Computed values

| Compound | Case | Functional | Remark | Soft-mode wavenumber along a [cm^-1] | Soft-mode frequency ωs in the b direction [cm^-1] | Wavenumber of the soft transverse optical phonon polarised along c [cm^-1] | Soft-mode fraction of the ionic dielectric tensor component ε_ion,aa | Soft-mode fraction of the ionic dielectric tensor component ε_ion,bb | Soft-mode fraction of the ionic dielectric constant along c |
|---|---|---|---|---|---|---|---|---|---|
| (001)-oriented SrTiO3/LaAlO3 perovskite superlattice | 3/1 cation-plane stacking, stress-free, P4bm, pseudocubic a ≤ b | LDA | the same calculation in r2SCAN+rVV10 missed its lab check; omits the quantum motion that keeps real SrTiO3 non-polar | 128 | 128 | 142 | 0.19 | 0.19 | 0.23 |
| anatase-phase TiO2 with 2 Ti replaced by Ta and 2 O replaced by N in a cell of 8 formula units | lowest-energy configuration found, zero stress, space group P2221, axes of the ideal anatase cell with a ≤ b | PBEsol | the same calculation in r2SCAN+rVV10 missed its lab check | 221 | 221 | 328 | 0.33 | 0.33 | 0.67 |
| perovskite CaTiO3 with 2 N for O and 1 O vacancy in 8 formula units | lowest arrangement found, stress-free, space group P1, pseudocubic axes a ≤ b ≤ c | PBEsol | the same calculation in r2SCAN+rVV10 missed its lab check; the cell is polar, so this may be a frozen ferroelectric's response | 118 | 90 | 68 | 0.17 | 0.25 | 0.59 |
| rutile TiO2 | (101) film at +3% biaxial strain, space group P1, the ideal rutile cell's axes | LDA | the same calculation in r2SCAN+rVV10 missed its lab check; r2SCAN+rVV10 missed a lab check of how strain shifts anatase's soft mode; undoped rutile TiO2 comes out much too soft | 82 | 85 | 82 | 0.63 | 0.28 | 0.79 |
| rutile TiO2 | (101) film strained 25% of the way to the lattice of IrO2, space group P21/c, the ideal rutile cell's axes | PBEsol | the same calculation in r2SCAN+rVV10 missed its lab check; its symmetry isn't settled; r2SCAN+rVV10 missed a lab check of how strain shifts anatase's soft mode; undoped rutile TiO2 comes out much too soft | 87 | 96 | 64 | 0.95 | 0.98 | 0.99 |
| BaZrO3 perovskite | (001) film, -1% epitaxial strain, I4/mcm structure, pseudocubic cell with a ≤ b | LDA | the same calculation in r2SCAN+rVV10 missed its lab check; r2SCAN+rVV10 missed a lab check of how strain shifts anatase's soft mode | 123 | 123 | 134 | 0.45 | 0.45 | 0.45 |
| Sr2TiO4 (Ruddlesden-Popper) | (001) film clamped to the lattice of LaNiO3, space group I4/mmm, the ideal Ruddlesden-Popper cell's axes a ≤ b | LDA | the same calculation in r2SCAN+rVV10 missed its lab check; r2SCAN+rVV10 missed a lab check of how strain shifts anatase's soft mode | 175 | 175 | 221 | 0.41 | 0.41 | 0.35 |
| anatase TiO2 with 2 Lu for Ti and 1 O vacancy in 8 formula units | lowest arrangement found, stress-free, space group P1, the ideal anatase cell's axes a ≤ b | r2SCAN+rVV10 | this method missed its lab check; the anatase cell is probably only metastable; the anatase cell is partly reconstructed | 525 | 126 | 78 | 0.12 | 0.10 | 0.16 |
| lanthanum-doped TiO2 anatase with interstitial hydrogen (1 La in place of Ti and 1 H_int in 16 formula units) | most stable configuration found, fully relaxed, Pm symmetry, ideal anatase axes, a ≤ b | r2SCAN+rVV10 | this method missed its lab check | 258 | 246 | 321 | 0.19 | 0.30 | 0.13 |
| rutile TiO2 with 1 Al for Ti and 1 interstitial H in 8 formula units | lowest arrangement found, (101) film clamped to the lattice of IrO2, space group P1, the ideal rutile cell's axes | LDA | the same calculation in r2SCAN+rVV10 missed its lab check; for one orientation of the dopants; r2SCAN+rVV10 missed a lab check of how strain shifts anatase's soft mode; undoped rutile TiO2 comes out much too soft | 57 | 57 | 119 | 0.27 | 0.20 | 0.46 |
| rutile TiO2 with 1 Al for Ti and 1 F for O in 8 formula units | lowest arrangement found, (101) film clamped to the lattice of MoO2, space group P1, the ideal rutile cell's axes | LDA | the same calculation in r2SCAN+rVV10 missed its lab check; functionals disagree on how polar it is; for one orientation of the dopants; the cell is polar, so this may be a frozen ferroelectric's response; r2SCAN+rVV10 missed a lab check of how strain shifts anatase's soft mode; undoped rutile TiO2 comes out much too soft | 27 | 27 | 27 | 0.11 | 0.42 | 0.22 |
| perovskite SrTiO3 with 3 Sr replaced by Ca in a supercell of 8 formula units | one special quasirandom structure relaxed to zero stress, space group Pm, pseudocubic a ≤ b ≤ c | r2SCAN+rVV10 | this method missed its lab check; the perovskite cell's tilts and polarity may come from its cation order; the cell is polar, so this may be a frozen ferroelectric's response; omits the quantum motion that keeps real SrTiO3 non-polar | 64 | 80 | 157 | 0.85 | 0.24 | 0.10 |
| (In, Sb) co-doped rutile TiO2 with 1 In and 1 Sb on Ti sites in 8 formula units | stress-free Cm structure, most stable atomic arrangement found, ideal rutile cell setting (a ≤ b) | r2SCAN+rVV10 | this method missed its lab check; the cell is polar, so this may be a frozen ferroelectric's response; undoped rutile TiO2 comes out much too soft | 85 | 85 | 80 | 0.29 | 0.29 | 0.47 |
| RbTaO3 perovskite | stress-free, space group Pm-3m, pseudocubic axes a ≤ b ≤ c | LDA | the same calculation in r2SCAN+rVV10 missed its lab check; functionals disagree on whether it's polar; the soft mode is very sensitive to the pseudopotentials | 42 | 38 | 38 | 0.98 | 0.98 | 0.98 |
| La/Al co-doped SrTiO3 perovskite (1 La replacing Sr and 1 Al replacing Ti per 4 f.u.) | most stable configuration found, (001)-oriented film, +1% epitaxial strain, P1 symmetry, pseudocubic a ≤ b | PBEsol | the same calculation in r2SCAN+rVV10 missed its lab check; for one orientation of the dopants; the cell is polar, so this may be a frozen ferroelectric's response; r2SCAN+rVV10 missed a lab check of how strain shifts anatase's soft mode; omits the quantum motion that keeps real SrTiO3 non-polar | 30 | 30 | 155 | 0.15 | 0.50 | 0.19 |
| rutile cell of 16 TiO2 formula units with 2 Ti replaced with Al and 1 O atom removed | most stable candidate in the search, (101) layer of P1 symmetry locked in plane to the MoO2 lattice, rutile prototype axes | r2SCAN+rVV10 | this method missed its lab check; the rutile cell can't hold a distortion that may lower it; for one orientation of the dopants; the cell is polar, so this may be a frozen ferroelectric's response; r2SCAN+rVV10 missed a lab check of how strain shifts anatase's soft mode; undoped rutile TiO2 comes out much too soft | 57 | 57 | 94 | 0.59 | 0.58 | 0.28 |